Computed values

WC run on Nb₂Mo₂CN₂ (Imm2) finished: density of states N(E) averaged over approximately E_F ± 0.2 eV = 0.434 states/eV per atom
r2SCAN run on MgSn₄Se₅ (R3̄m) finished: density of states N(E) averaged over approximately E_F ± 0.2 eV = 0.024 states/eV per atom
BEEF-vdW run on NiAs-type IrSn, +1.5% biaxial strain in the (11-20) plane finished: density of states N(E) averaged over approximately E_F ± 0.2 eV = 0.408 states/eV per atom, ⟨v_F⟩ = 7.415 10⁵ m/s, energy difference ΔE with respect to the unstrained lattice = 5.544 meV/atom, mean biaxial stress (tension positive) = 2.756 GPa
SCAN+rVV10 run on CePtPO (P4/nmm), at 16 GPa finished: density of states N(E) averaged over approximately E_F ± 0.2 eV = 0.694 states/eV per atom